Calculated properties

V12Al3Sn [Fm-3] / HISS (remark: doubtful: the cell and its end members may not have kept one structure) / formation energy referenced to the Pm-3n phases of V3Sn and V3Al: 35.58 meV/atom
V12AlSn3 [Fm-3] / OFR2 (remark: doubtful: it includes the strain energy of another functional's geometry) / formation energy referenced to the Pm-3n phases of V3Sn and V3Al: -6.065 meV/atom